Crystal & Space group & System & Method & Remark & Result \\
\hline
tetragonal NiGa₄ & I4/mmm & (001) facet, sites: 1 & RPA, on RPBE's structures & relaxed again to a volume 8% larger than its try's & ΔE_H* (RPA) 0.14 eV \\
triclinic Ni₂Pt₃ & P-1 & - & DFT-r2SCAN & - & bulk modulus 229 GPa \\